Calculations on SrCuIn3 (100) in I4mm, tetragonal (9.0 Å thin film) with r2SCAN+SOC yield an electron work function of 3.65 eV.
Calculations on Ti5MoBi2 in I4/mmm, tetragonal with AM05 yield an electronic DOS in a window of about ±0.4 eV centered on the Fermi energy of 0.932 states/eV per atom.
Calculations on HfGeO4 (100) in P4/nbm, tetragonal (12.7 Å thin film) with DFT-r2SCAN yield an electron affinity (EA) of 3.57 eV.
With rev-vdW-DF2, we obtain for a (10-10) film of Cu7Zn2 (ca. 12 Å thick, outermost copper exchanged for gold) an electron work function of 5.15 eV.
Calculations on neutral Vac_V (site 4 of 5) in V12Pt3As in Pmmm, orthorhombic (32-atom supercell, elemental reference states) with MACE-MPA-0 (machine-learned potential) yield a formation energy E_f of 2.03 eV.
Calculations on double perovskite LiLa2SbO6 (010) (11.5 Å thin film) with HSEsol+SOC yield a valence band maximum below the vacuum level of 6.70 eV.
Calculations on Zr_Ca in Ca2IrPt3Si4 in C222, orthorhombic (substituted fraction x = 1/6) with PET-OMat-S (machine-learned potential) yield an energy of substitution of 0.26 eV.
With DFT-r2SCAN, we obtain for the (10-10) surface of Ca2RuGa3 in P63/mmc (14.2 Å film) an electronic DOS in a window of about ±0.2 eV centered on the Fermi energy of 0.546 states/eV per atom.
With DFT-r2SCAN, we obtain for CuAgZnBr4 in P222, orthorhombic a longitudinal sound speed in the polycrystalline material of 2.531 km s⁻¹, a transverse elastic wave velocity in the polycrystal of 1.151 km s⁻¹ and a θD from elastic constants of 127.0 K.
With DFT-HSE06, we obtain for the (11-20) surface of KInO2 in P63/mmc (8.3 Å film) a calculated bandgap of 3.13 eV.
Calculations on neutral Sc_Zn (next to 8 Sc, 3 Si and 3 Zn) in Sc4Zn3Si in R-3m, rhombohedral (32-atom supercell, elemental reference states) with DFT (LDA) (remark: doubtful: it includes the strain energy of another functional's geometry) yield a formation energy E_f of 0.98 eV.
Calculations on PtPd3Ag2 in P21/m with EAM (force field) yield a V/N of 15.2 Å3/atom.
Calculations on a neutral Ga vacancy (site 2 of 6) in Ga6PAs2Sb3 in P1 (24-atom cell, from the pure elements) with revTPSS (remark: doubtful: it includes the strain energy of another functional's geometry) yield a formation energy E_f of 1.65 eV.
Calculations on C14 Laves phase URe2 with DFT-r2SCAN yield an E_form of 0.02 eV/atom.
With DFT-HSE06, we obtain for Nb substituting for Ir in Ir in I4/mmm (1 in 36) an electronic DOS in a window of about ±0.4 eV centered on the Fermi energy of 0.682 states/eV per atom.
With HISS, we obtain for the (101) surface of Ta5Mo4Pt in P4/mmm (12.6 Å film) a calculated bandgap of 0.00 eV.